Crystal & Case & Method & Remark & Calculated band gap (counting any defect levels) [eV] \\
\hline
antipolar o-ZrO2 (Pbca) with Ge substituted at 6.25% of the cation sites & epitaxial constraint: polar phase (001), biaxial strain -3%, orientation of lowest energy for this phase, 1 SQS, Zr30Ge2O64 & HSE06 on r2SCAN+rVV10 geometries & not checked against measurements & 4.91 \\
t-ZrO2:Zn (P42/nmc) with 3.12% Zn on the cation sublattice and 1.56% charge-compensating V_O on the O sublattice & zero pressure, one Zr31ZnO63 SQS & HSE06 on r2SCAN+rVV10 geometries & not checked against measurements & 5.56 \\